Relaxed structures from a DFT study of a free-standing (001) film of 6 cation layers cut from monoclinic (P21/c) ZrO2; 2×1 cell, bare, doped with 1 La for Zr and 1 interstitial H per 54 Å² cell

They can include metastable forms, forms that only their symmetry keeps from distorting, and reference structures, such as a clean host or a free molecule. Many lattices were held, and may come from another functional. Learned potentials proposed many of the starting structures, and made any amorphous part.

A film (1 H, 1 La, 48 O and 23 Zr atoms), relaxed in r2SCAN+rVV10:
73
Lattice="10.2594 0 0 0 5.2336 0 0 0 29.7" pbc="T T F"
O 9.262 1.524 7.012
O 4.02 4.375 7.104
O 6.878 4.358 7.099
O 1.042 4.149 7.255
Zr 8.082 0.37 8.034
Zr 5.498 3.398 8.069
Zr 0.111 2.711 8.177
Zr 2.565 4.895 8.315
O 6.726 1.768 8.616
O 1.679 1.537 8.65
O 8.982 4.004 9.19
O 3.897 3.652 9.505
O 3.885 0.976 9.631
O 9.16 1.356 9.688
O 1.246 3.856 9.911
O 6.348 4.077 9.851
Zr 2.63 2.33 10.544
Zr 7.632 2.508 10.513
Zr 9.995 5.021 10.886
Zr 4.819 5.017 10.972
O 1.27 1.056 11.382
O 6.39 1.168 11.356
O 8.411 3.945 11.863
O 3.274 3.89 11.99
O 3.703 1.325 12.234
O 8.82 1.358 12.222
O 0.54 4.189 12.686
O 5.705 4.214 12.754
Zr 2.142 0.21 13.181
Zr 7.295 0.274 13.173
Zr 4.394 2.846 13.606
Zr 9.52 2.844 13.556
O 0.881 1.61 13.996
O 6.047 1.66 13.982
O 7.963 3.965 14.538
O 2.83 3.966 14.58
O 3.277 1.282 14.824
O 8.414 1.29 14.84
O 0.081 3.636 15.39
O 5.157 3.548 15.514
Zr 1.701 2.402 15.8
Zr 6.871 2.414 15.829
Zr 9.09 5.019 16.223
Zr 3.951 5.051 16.236
O 5.673 0.904 16.548
O 0.442 1.018 16.657
O 2.394 3.91 17.183
O 7.529 3.939 17.194
O 2.831 1.367 17.394
O 8.01 1.389 17.469
O 9.928 4.2 18.066
O 4.651 4.462 18.271
Zr 6.437 0.26 18.437
Zr 1.288 0.219 18.47
Zr 3.477 2.834 18.799
Zr 8.722 2.807 18.913
O 5.24 1.817 19.086
O 0.005 1.526 19.423
O 7.055 3.916 19.769
O 2.064 4.016 19.829
O 2.551 1.29 19.918
O 7.559 1.25 20.081
O 9.466 3.758 20.799
Zr 5.974 2.401 21.041
O 4.132 3.227 21.038
Zr 3.524 5.194 21.157
La 0.962 2.249 21.45
Zr 8.005 4.871 21.452
O 5.441 0.579 21.678
O 2.198 0.387 22.42
O 7.11 3.372 22.395
O 9.108 1.129 22.463
H 8.543 1.894 22.688

A film (1 H, 1 La, 48 O and 23 Zr atoms), relaxed in r2SCAN+rVV10:
73
Lattice="10.2594 0 0 0 5.2336 0 0 0 30.4" pbc="T T F"
O 9.209 1.503 6.991
O 6.849 4.356 7.024
O 3.986 4.398 7.054
O 1.024 4.104 7.2
Zr 8.015 0.362 8.011
Zr 5.462 3.41 7.998
Zr 0.061 2.7 8.138
Zr 2.521 4.881 8.271
O 1.604 1.502 8.638
O 6.662 1.773 8.584
O 8.953 4.011 9.137
O 3.865 3.631 9.451
O 3.827 0.962 9.588
O 9.093 1.363 9.669
O 6.328 4.121 9.759
O 1.217 3.854 9.862
Zr 2.586 2.317 10.503
Zr 7.568 2.517 10.477
Zr 9.963 5.02 10.837
Zr 4.782 5.004 10.914
O 6.332 1.178 11.335
O 1.217 1.07 11.37
O 8.4 3.934 11.8
O 3.252 3.875 11.943
O 3.66 1.297 12.198
O 8.769 1.336 12.204
O 5.729 4.123 12.616
O 0.531 4.156 12.617
Zr 7.252 0.249 13.131
Zr 2.102 0.197 13.152
Zr 4.376 2.839 13.54
Zr 9.508 2.829 13.503
O 0.83 1.561 13.998
O 5.962 1.563 14.002
O 2.825 3.948 14.532
O 7.97 3.954 14.463
O 3.236 1.286 14.813
O 8.36 1.295 14.821
O 0.105 3.668 15.304
O 5.231 3.677 15.318
Zr 1.68 2.391 15.787
Zr 6.823 2.409 15.789
Zr 3.94 5.016 16.185
Zr 9.097 5.012 16.154
O 0.378 1.078 16.669
O 5.524 1.075 16.669
O 2.406 3.897 17.138
O 7.548 3.937 17.098
O 2.792 1.331 17.439
O 7.937 1.35 17.457
O 9.972 4.143 17.958
O 4.825 4.165 17.984
Zr 6.415 0.214 18.405
Zr 1.24 0.248 18.48
Zr 8.737 2.802 18.829
Zr 3.469 2.857 18.795
O 4.936 1.337 19.429
O 10.125 1.397 19.443
O 7.118 3.907 19.664
O 2.203 4.171 19.757
O 2.393 1.476 20.029
O 7.466 1.285 20.109
O 9.532 3.702 20.619
O 4.445 3.594 20.711
Zr 3.769 0.237 20.946
Zr 6.106 2.534 21.141
Zr 8.244 4.994 21.374
La 0.754 2.226 21.547
O 5.225 1.009 22.069
O 9.455 0.884 22.38
O 7.125 3.687 22.367
O 2.401 0.393 22.52
H 2.766 0.404 23.409

A film (1 H, 1 La, 48 O and 23 Zr atoms), relaxed in r2SCAN+rVV10:
73
Lattice="10.2594 0 0 0 5.2336 0 0 0 29.6" pbc="T T F"
O 9.188 1.51 7.024
O 6.843 4.372 7.033
O 3.977 4.424 7.075
O 1.029 4.09 7.217
Zr 7.986 0.377 8.046
Zr 5.453 3.431 8.008
Zr 0.039 2.71 8.164
Zr 2.506 4.889 8.295
O 6.637 1.795 8.614
O 1.556 1.491 8.701
O 8.95 4.036 9.151
O 3.855 3.635 9.47
O 3.799 0.971 9.61
O 9.064 1.388 9.703
O 6.323 4.163 9.756
O 1.214 3.88 9.883
Zr 2.568 2.33 10.531
Zr 7.544 2.543 10.508
Zr 4.771 5.018 10.93
Zr 9.962 5.045 10.853
O 1.183 1.122 11.447
O 6.31 1.201 11.361
O 8.409 3.964 11.804
O 3.25 3.889 11.965
O 3.64 1.3 12.219
O 8.75 1.364 12.236
O 0.549 4.146 12.609
O 5.753 4.096 12.59
Zr 7.252 0.255 13.146
Zr 2.081 0.211 13.191
Zr 4.384 2.845 13.541
Zr 9.511 2.853 13.531
O 5.925 1.517 14.039
O 0.778 1.52 14.131
O 2.843 3.955 14.547
O 8.007 3.994 14.453
O 3.215 1.308 14.825
O 8.357 1.343 14.853
O 5.265 3.706 15.279
O 0.173 3.778 15.272
Zr 6.791 2.379 15.827
Zr 1.684 2.456 15.814
Zr 9.091 5.042 16.178
Zr 4.005 5.056 16.166
O 5.474 1.108 16.745
O 0.28 1.399 16.942
O 7.622 3.842 17.039
O 2.464 3.977 17.172
O 7.828 1.131 17.428
O 2.84 1.391 17.431
O 4.921 4.087 17.921
O 10.112 4.311 17.877
Zr 1.402 0.223 18.444
Zr 6.41 0.101 18.514
La 9.028 2.531 18.756
Zr 3.563 2.874 18.847
O 4.94 1.342 19.483
O 7.349 3.885 19.72
O 2.332 4.251 19.772
O 10.186 0.674 20.024
O 2.317 1.627 20.052
O 7.452 1.155 20.28
O 4.638 3.763 20.645
H 0.674 3.936 20.697
Zr 3.723 0.311 21.079
O 10.174 3.446 21.085
Zr 6.169 2.545 21.186
Zr 8.466 4.902 21.345
Zr 0.777 1.519 21.665
O 5.109 1.208 22.167
O 7.349 3.655 22.342
O 2.219 0.427 22.388
O 9.452 0.853 22.576

A film (1 H, 1 La, 48 O and 23 Zr atoms), relaxed in r2SCAN+rVV10:
73
Lattice="10.2594 0 0 0 5.2336 0 0 0 29.5" pbc="T T F"
O 9.211 1.534 6.985
O 3.996 4.439 7.045
O 6.86 4.39 7.004
O 1.046 4.117 7.184
Zr 8.012 0.397 8.006
Zr 5.472 3.448 7.982
Zr 0.061 2.732 8.129
Zr 2.527 4.91 8.264
O 6.66 1.812 8.578
O 1.581 1.516 8.665
O 8.969 4.055 9.117
O 3.873 3.657 9.443
O 3.82 0.992 9.581
O 9.088 1.406 9.663
O 6.34 4.174 9.732
O 1.234 3.901 9.848
Zr 2.586 2.35 10.501
Zr 7.566 2.557 10.472
Zr 9.979 5.063 10.819
Zr 4.788 5.036 10.902
O 6.329 1.217 11.328
O 1.202 1.139 11.414
O 8.424 3.978 11.771
O 3.266 3.906 11.94
O 3.658 1.318 12.187
O 8.771 1.377 12.193
O 5.765 4.117 12.569
O 0.566 4.161 12.571
Zr 7.271 0.271 13.109
Zr 2.099 0.226 13.158
Zr 4.401 2.857 13.516
Zr 9.528 2.866 13.493
O 5.941 1.529 14.005
O 0.796 1.536 14.094
O 8.017 4.001 14.42
O 2.854 3.967 14.528
O 3.231 1.318 14.789
O 8.373 1.352 14.806
O 0.188 3.79 15.222
O 5.269 3.703 15.268
Zr 6.804 2.376 15.799
Zr 1.704 2.479 15.769
Zr 9.08 5.037 16.134
Zr 4.018 5.062 16.153
O 5.481 1.118 16.722
O 0.299 1.404 16.903
O 7.604 3.856 17.008
O 2.473 3.987 17.178
O 7.845 1.136 17.378
O 2.854 1.397 17.374
O 10.114 4.302 17.796
O 4.901 4.112 17.933
Zr 1.365 0.256 18.353
Zr 6.453 0.096 18.495
La 9.037 2.538 18.753
Zr 3.607 2.81 18.823
O 4.957 1.334 19.452
O 7.305 3.836 19.682
O 2.177 4.146 19.805
O 10.194 0.688 19.912
O 2.347 1.549 19.96
O 7.462 1.099 20.235
H 1.376 3.864 20.334
O 4.561 3.714 20.643
O 10.115 3.368 20.978
Zr 3.736 0.318 21.12
Zr 6.189 2.517 21.144
Zr 8.554 4.775 21.303
Zr 0.716 1.564 21.572
O 5.136 1.183 22.153
O 7.339 3.614 22.308
O 2.238 0.542 22.363
O 9.474 0.777 22.515

A film (1 H, 1 La, 48 O and 23 Zr atoms), relaxed in r2SCAN+rVV10:
73
Lattice="10.2594 0 0 0 5.2336 0 0 0 29.5" pbc="T T F"
O 9.153 1.53 7.023
O 6.822 4.406 6.986
O 3.945 4.465 7.043
O 1.008 4.093 7.2
Zr 7.941 0.401 8.04
Zr 5.428 3.469 7.959
Zr 0.001 2.732 8.158
Zr 2.476 4.911 8.273
O 6.6 1.836 8.589
O 1.503 1.498 8.709
O 8.929 4.072 9.134
O 3.835 3.657 9.44
O 3.768 0.999 9.569
O 9.019 1.422 9.703
O 6.308 4.223 9.689
O 1.193 3.906 9.872
Zr 2.544 2.352 10.505
Zr 7.498 2.591 10.485
Zr 9.942 5.078 10.841
Zr 4.75 5.051 10.888
O 6.293 1.219 11.328
O 1.161 1.155 11.456
O 8.406 3.981 11.777
O 3.237 3.917 11.942
O 3.628 1.315 12.175
O 8.736 1.373 12.239
O 5.772 4.071 12.484
O 0.533 4.165 12.609
Zr 7.237 0.252 13.116
Zr 2.072 0.231 13.174
Zr 4.392 2.859 13.485
Zr 9.506 2.856 13.522
O 5.915 1.524 13.989
O 0.75 1.513 14.149
O 8.026 4.017 14.428
O 2.84 3.94 14.53
O 3.203 1.309 14.78
O 8.316 1.338 14.846
O 5.316 3.763 15.143
O 0.172 3.783 15.294
Zr 6.729 2.36 15.809
Zr 1.709 2.465 15.803
Zr 3.991 5.016 16.129
Zr 9.096 5.062 16.136
O 5.468 1.064 16.658
O 0.252 1.39 16.945
O 7.775 3.741 17.025
O 2.368 4.028 17.151
O 7.952 1.219 17.435
O 2.822 1.401 17.406
O 4.847 3.82 17.672
O 10.091 4.183 17.988
Zr 1.365 0.278 18.441
Zr 9.045 2.553 18.474
La 6.415 5.137 18.673
Zr 3.534 2.896 18.866
O 4.82 1.451 19.645
O 10.014 1.115 19.705
O 7.82 3.418 19.844
O 2.318 4.28 19.801
O 2.235 1.6 19.984
O 4.816 3.919 20.499
O 7.259 0.812 20.729
H 0.956 4.027 20.871
Zr 3.65 0.349 21.094
Zr 6.103 2.416 21.298
O 0.153 3.636 21.295
Zr 0.671 1.607 21.549
Zr 8.456 4.669 21.532
O 2.106 0.542 22.334
O 4.858 1.345 22.314
O 9.457 0.845 22.514
O 7.223 3.56 22.504

A film (1 H, 1 La, 48 O and 23 Zr atoms), relaxed in r2SCAN+rVV10:
73
Lattice="10.2594 0 0 0 5.2336 0 0 0 29.5" pbc="T T F"
O 9.129 1.456 7.005
O 6.771 4.321 7.003
O 3.904 4.397 7.083
O 0.983 4.01 7.216
Zr 7.915 0.325 8.018
Zr 5.379 3.392 7.989
Zr 10.222 2.652 8.163
Zr 2.43 4.832 8.314
O 6.56 1.749 8.58
O 1.443 1.41 8.765
O 8.888 3.994 9.117
O 3.783 3.574 9.479
O 3.709 0.92 9.62
O 8.983 1.338 9.678
O 6.254 4.127 9.725
O 1.153 3.837 9.89
Zr 7.466 2.497 10.466
Zr 2.484 2.275 10.553
Zr 4.699 4.968 10.924
Zr 9.893 5.001 10.856
O 6.242 1.153 11.341
O 1.086 1.116 11.544
O 8.373 3.868 11.744
O 3.183 3.835 11.983
O 3.572 1.245 12.222
O 8.717 1.239 12.197
O 5.694 4.031 12.551
O 0.509 4.056 12.599
Zr 7.179 0.2 13.111
Zr 2.027 0.128 13.207
Zr 9.47 2.735 13.497
Zr 4.333 2.793 13.541
O 5.822 1.462 14.034
O 7.98 3.926 14.321
O 0.675 1.174 14.362
O 2.812 3.914 14.605
O 8.185 1.387 14.708
O 3.2 1.288 14.834
O 0.173 3.432 15.227
O 5.246 3.716 15.255
Zr 6.779 2.417 15.761
Zr 1.762 2.427 15.894
La 9.418 0.008 16.09
H 6.765 4.764 16.238
Zr 3.995 5.072 16.218
O 5.606 1.064 16.697
O 7.311 4.24 16.855
O 2.467 3.961 17.225
O 0.426 1.606 17.365
O 2.972 1.331 17.468
O 7.903 1.614 17.567
O 4.935 4.214 17.966
O 10.136 4.149 18.139
Zr 1.487 0.209 18.608
Zr 6.53 0.249 18.557
Zr 9.223 2.547 18.92
Zr 3.674 2.934 18.896
O 5.058 1.431 19.501
O 7.6 3.878 19.502
O 10.223 0.896 19.917
O 2.507 4.286 19.887
O 2.414 1.638 20.037
O 7.625 1.212 20.211
O 4.827 3.861 20.637
O 9.984 3.347 20.829
Zr 3.822 0.393 21.148
Zr 6.309 2.589 21.149
Zr 8.674 4.875 21.243
Zr 0.854 1.74 21.599
O 5.276 1.28 22.163
O 7.411 3.787 22.254
O 2.366 0.739 22.433
O 9.689 0.789 22.497

A film (1 H, 1 La, 48 O and 23 Zr atoms), relaxed in r2SCAN+rVV10:
73
Lattice="10.2594 0 0 0 5.2336 0 0 0 29.5" pbc="T T F"
O 9.108 1.477 7.01
O 6.756 4.344 6.999
O 3.886 4.423 7.08
O 0.964 4.029 7.215
Zr 7.893 0.346 8.023
Zr 5.363 3.417 7.984
Zr 10.201 2.675 8.166
Zr 2.411 4.852 8.312
O 6.539 1.773 8.582
O 1.422 1.43 8.764
O 8.869 4.018 9.123
O 3.766 3.592 9.475
O 3.689 0.939 9.617
O 8.961 1.363 9.684
O 6.239 4.156 9.718
O 1.134 3.858 9.891
Zr 2.462 2.293 10.548
Zr 7.444 2.522 10.47
Zr 4.682 4.988 10.918
Zr 9.871 5.024 10.862
O 6.225 1.172 11.345
O 1.064 1.139 11.548
O 8.357 3.883 11.755
O 3.164 3.856 11.975
O 3.55 1.264 12.219
O 8.7 1.251 12.204
O 5.681 4.041 12.538
O 0.493 4.078 12.606
Zr 7.157 0.217 13.12
Zr 2.009 0.148 13.214
Zr 9.464 2.747 13.504
Zr 4.303 2.817 13.526
O 5.794 1.479 14.032
O 7.966 3.947 14.341
O 0.661 1.199 14.369
O 2.794 3.93 14.595
O 8.173 1.411 14.699
O 3.191 1.309 14.837
O 0.159 3.454 15.242
O 5.237 3.756 15.22
Zr 6.761 2.475 15.71
Zr 1.758 2.452 15.894
La 9.359 0.015 16.106
Zr 4.05 5.112 16.213
O 5.593 1.167 16.741
O 7.375 4.114 16.98
O 2.507 3.983 17.216
O 0.429 1.603 17.383
O 2.976 1.358 17.472
O 7.939 1.604 17.587
H 7.47 3.61 17.819
O 4.957 4.254 17.967
O 10.182 4.138 18.148
Zr 6.52 0.339 18.52
Zr 1.525 0.205 18.595
Zr 9.32 2.512 18.941
Zr 3.693 2.951 18.884
O 5.079 1.464 19.51
O 7.625 3.853 19.485
O 0.011 0.869 19.936
O 2.535 4.291 19.885
O 2.447 1.646 20.048
O 7.647 1.202 20.214
O 4.855 3.875 20.643
O 10.017 3.324 20.835
Zr 6.336 2.599 21.149
Zr 3.853 0.398 21.152
Zr 8.703 4.869 21.229
Zr 0.891 1.72 21.622
O 5.299 1.294 22.166
O 7.443 3.793 22.251
O 2.397 0.715 22.447
O 9.715 0.767 22.501

A film (1 H, 1 La, 48 O and 23 Zr atoms), relaxed in r2SCAN+rVV10:
73
Lattice="10.2594 0 0 0 5.2336 0 0 0 29.6" pbc="T T F"
O 6.697 4.562 7.019
O 9.005 1.58 7.238
O 3.744 4.585 7.154
O 0.836 4.084 7.382
Zr 5.284 3.621 7.945
Zr 7.74 0.493 8.236
Zr 10.096 2.757 8.393
Zr 2.283 4.921 8.45
O 6.426 2.012 8.668
O 1.301 1.469 8.934
O 8.745 4.135 9.321
O 3.726 3.624 9.541
O 6.174 4.475 9.633
O 3.592 0.968 9.733
O 8.789 1.492 9.943
O 1.085 3.889 10.048
Zr 7.313 2.881 10.507
Zr 2.425 2.354 10.684
Zr 4.57 4.971 10.981
Zr 9.834 5.151 11.116
O 6.213 1.178 11.374
O 1.202 1.091 11.67
H 5.777 1.857 11.929
O 8.481 3.769 11.924
O 5.736 3.584 12.15
O 3.168 3.843 12.129
O 3.705 1.206 12.39
O 8.95 1.145 12.559
O 0.556 4.105 12.817
Zr 2.092 0.12 13.389
La 7.12 5.196 13.483
Zr 9.64 2.674 13.719
Zr 4.359 2.79 13.758
O 5.986 1.763 14.284
O 0.905 1.464 14.363
O 8.25 3.725 14.814
O 2.946 3.965 14.77
O 3.344 1.342 15.008
O 8.422 1.214 15.237
O 5.476 4.007 15.212
O 0.358 3.747 15.522
Zr 1.794 2.419 16.071
Zr 6.96 2.454 16.052
Zr 9.267 4.971 16.425
Zr 4.13 5.083 16.379
O 5.651 1.142 16.953
O 0.449 1.172 17.055
O 7.698 3.972 17.323
O 2.593 3.95 17.372
O 2.97 1.354 17.614
O 8.04 1.341 17.818
O 5.074 4.086 18.027
O 10.188 4.021 18.221
Zr 1.467 0.214 18.666
Zr 6.545 0.185 18.7
Zr 3.687 2.916 19.03
Zr 8.981 2.668 19.101
O 5.023 1.355 19.677
O 10.172 1.033 19.872
O 7.465 3.843 19.863
O 2.462 4.268 19.971
O 2.387 1.616 20.111
O 7.547 1.186 20.445
O 4.739 3.784 20.803
O 9.883 3.425 20.989
Zr 3.748 0.356 21.266
Zr 6.218 2.533 21.394
Zr 8.533 4.86 21.534
Zr 0.797 1.785 21.605
O 5.194 1.187 22.355
O 2.275 0.779 22.504
O 7.312 3.734 22.543
O 9.66 0.854 22.581
